HSE06//r²SCAN+rVV10 gives the removal of one surface atom as H2O(g) on reconstructed, F-bearing fluorinated wurtzite ZnO(10-10) surface with 4.5 HF/nm² adsorbed (1.34 nm^2 surface supercell) (remark: not checked against measurements; a rebuilt layer, which a real surface needn't reach; an upper bound) a removal energy (at the easiest site found, with any ligands taken from the surface) of 1.60 eV.
RPBE//r²SCAN+rVV10 gives the removal of one surface atom as Zr(g) on S adsorbed on clean ZrN(100), coverage 2.4 nm⁻² (0.84 nm^2 surface supercell) (remark: not checked against measurements; an upper bound) a removal energy (at the easiest site found, with any ligands taken from the surface) of 8.18 eV.
r²SCAN+rVV10 predicts that the removal of one surface atom as CF(g) on diamond(111), with one H on each top C atom, after replacing 4.6 H per nm² by F (0.88 nm^2 surface supercell) (remark: not checked against measurements; an upper bound) has a removal energy (at the easiest site found, with any ligands taken from the surface) of 9.90 eV.
HSE06//r²SCAN+rVV10 gives the removal of one surface atom as SiCl4(g) on 11.2 Cl/nm² adsorbed on the initially bare 4H-SiC (11-20) surface (1.07 nm^2 surface supercell) (remark: not checked against measurements; a rebuilt layer, which a real surface needn't reach; an upper bound) a removal energy (at the easiest site found, with any ligands taken from the surface) of 1.12 eV.
RPBE//r²SCAN+rVV10 predicts that the removal of one surface atom as InF(g) on F adsorbed on clean InP(110), coverage 2.7 nm⁻² (1.47 nm^2 surface supercell) (remark: not checked against measurements; a rebuilt layer, which a real surface needn't reach; an upper bound) has a removal energy (at the easiest site found, with any ligands taken from the surface) of 1.62 eV.
RPBE//r²SCAN+rVV10 gives the removal of one surface atom as RhCl(g) on initially bare Rh(111), after adsorbing 8.0 Cl per nm² (0.75 nm² cell) (remark: not checked against measurements; an upper bound; r2SCAN+rVV10's magnetism here may be an artefact) a removal energy (at the easiest site found, with any ligands taken from the surface) of 4.05 eV.
RPBE//r²SCAN+rVV10 predicts that the removal of one surface atom as MoBr4(g) on molybdenum (211) surface, bare before adsorption, with 8.3 × 10¹⁴ Br atoms/cm² adsorbed (0.97 nm^2 surface supercell) (remark: not checked against measurements; an upper bound; r2SCAN+rVV10's magnetism here may be an artefact) has a removal energy (at the easiest site found, with any ligands taken from the surface) of 4.91 eV.
r²SCAN+rVV10 predicts that the removal of one surface atom as NbF3(g) on niobium (110) surface, bare before adsorption, with 4.3 × 10¹⁴ F atoms/cm² adsorbed (0.92 nm^2 surface supercell) (remark: not checked against measurements; an upper bound) has a removal energy (at the easiest site found, with any ligands taken from the surface) of 7.62 eV.
rev-vdW-DF2//r²SCAN+rVV10 predicts that the removal of one surface atom as IrF4(g) on iridium (100) surface, bare before adsorption, with 27.2 × 10¹⁴ F atoms/cm² adsorbed (1.18 nm^2 surface supercell) (remark: not checked against measurements; a rebuilt layer, which a real surface needn't reach; an upper bound) has a removal energy (at the easiest site found, with any ligands taken from the surface) of 1.26 eV.
HSE06//r²SCAN+rVV10 gives the removal of one surface atom as TiCl4(g) on SrTiO3(001) (tetragonal, TiO2-terminated), starting from the bare surface, with 2.5 O per square nanometre exchanged for 2 Cl apiece (1.21 nm^2 surface supercell) (remark: not checked against measurements; an upper bound) a removal energy (at the easiest site found, with any ligands taken from the surface) of 4.07 eV.
HSE06//r²SCAN+rVV10 predicts that the removal of one surface atom as WO2Cl2(g) on HCl/m-WO3(001) at a coverage of 1.8 HCl per nm², starting from the clean surface (1.08 nm^2 surface supercell) (remark: not checked against measurements; an upper bound) has a removal energy (at the easiest site found, with any ligands taken from the surface) of 2.85 eV.
r²SCAN+rVV10 gives the removal of one surface atom as TiF4(g) on reconstructed fluorinated rutile TiO2(110) surface with terminal and bridging F, after adsorption of 5.2 HF/nm² (1.15 nm^2 surface supercell) (remark: not checked against measurements; a rebuilt layer, which a real surface needn't reach; an upper bound; sensitive to the slab's thickness) a removal energy (at the easiest site found, with any ligands taken from the surface) of 1.42 eV.
r²SCAN+rVV10 gives the removal of one surface atom as LaF3(g) on rearranged fluorinated hex-La2O3(0001) carrying F and 6.7 adsorbed HF per nm² (1.20 nm^2 surface supercell) (remark: not checked against measurements; a rebuilt layer, which a real surface needn't reach; an upper bound) a removal energy (at the easiest site found, with any ligands taken from the surface) of 5.59 eV.
HSE06//r²SCAN+rVV10 gives the removal of one surface atom as GeH(g) on initially bare Si0.5Ge0.5(100)-p(2×2) with buckled dimers after adsorption of 3.3 H per nm² (1.23 nm^2 surface supercell) (remark: not checked against measurements; an upper bound; one random arrangement of the alloy) a removal energy (at the easiest site found, with any ligands taken from the surface) of 5.82 eV.
RPBE//r²SCAN+rVV10 gives the removal of one surface atom as GeBr4(g) on Ge(110), with one H on each top Ge atom, after replacing 8.8 H per nm² by Br (1.36 nm² cell) (remark: not checked against measurements; a rebuilt layer, which a real surface needn't reach; an upper bound) a removal energy (at the easiest site found, with any ligands taken from the surface) of 0.52 eV.
RPBE//r²SCAN+rVV10 predicts that the removal of one surface atom as AsBr3(g) on initially clean GaAs(110) with 6.7 adsorbed HBr molecules per nm² (1.35 nm^2 surface supercell) (remark: not checked against measurements; a rebuilt layer, which a real surface needn't reach; an upper bound) has a removal energy (at the easiest site found, with any ligands taken from the surface) of 2.05 eV.
HSE06//r²SCAN+rVV10 gives the removal of one surface atom as HfBr4(g) on rearranged form of bare monoclinic HfO2(001), after adsorbing 11.4 HBr per nm² (1.05 nm² cell) (remark: not checked against measurements; a rebuilt layer, which a real surface needn't reach; an upper bound) a removal energy (at the easiest site found, with any ligands taken from the surface) of 1.29 eV.
r²SCAN+rVV10 predicts that the removal of one surface atom as H2O(g) on surface formed by adsorbing HCl on bare rutile GeO2(110) at an areal density of 1.9 nm⁻² (1.07 nm^2 surface supercell) (remark: not checked against measurements; an upper bound; sensitive to the slab's thickness) has a removal energy (at the easiest site found, with any ligands taken from the surface) of 4.41 eV.
RPBE//r²SCAN+rVV10 gives the removal of one surface atom as SiCl4(g) on HCl-covered Si(100), 5.1 molecules/nm² adsorbed on the clean p(2×2) buckled-dimer reconstruction (1.18 nm^2 surface supercell) (remark: not checked against measurements; a rebuilt layer, which a real surface needn't reach; an upper bound) a removal energy (at the easiest site found, with any ligands taken from the surface) of 1.99 eV.
r²SCAN+rVV10 predicts that the removal of one surface atom as Ti(g) on rearranged form of bare C54-TiSi2(001), after adsorbing 7.7 S per nm² (1.57 nm² cell) (remark: not checked against measurements; a rebuilt layer, which a real surface needn't reach; an upper bound) has a removal energy (at the easiest site found, with any ligands taken from the surface) of 6.87 eV.
rev-vdW-DF2//r²SCAN+rVV10 gives the removal of one surface atom as ZrBr4(g) on initially bare monoclinic ZrO2(-111), after adsorbing 10.5 HBr per nm² (1.33 nm² cell) (remark: not checked against measurements; a rebuilt layer, which a real surface needn't reach; an upper bound) a removal energy (at the easiest site found, with any ligands taken from the surface) of 2.33 eV.
r²SCAN+rVV10 predicts that the removal of one surface atom as TaCl5(g) on tantalum (110) surface, bare before adsorption, with 13.0 × 10¹⁴ Cl atoms/cm² adsorbed (0.92 nm^2 surface supercell) (remark: not checked against measurements; an upper bound) has a removal energy (at the easiest site found, with any ligands taken from the surface) of 2.83 eV.
rev-vdW-DF2//r²SCAN+rVV10 gives the removal of one surface atom as AlI(g) on aluminum (111) surface, bare before adsorption, with 7.3 × 10¹⁴ I atoms/cm² adsorbed (0.83 nm^2 surface supercell) (remark: not checked against measurements; a rebuilt layer, which a real surface needn't reach; an upper bound) a removal energy (at the easiest site found, with any ligands taken from the surface) of 2.01 eV.
HSE06//r²SCAN+rVV10 gives the removal of one surface atom as H2O(g) on α-quartz SiO2(10-10) with 7.6 vicinal silanols per nm², after adsorbing 1.5 HCl per nm² (1.31 nm^2 surface supercell) (remark: not checked against measurements; an upper bound) a removal energy (at the easiest site found, with any ligands taken from the surface) of 0.88 eV.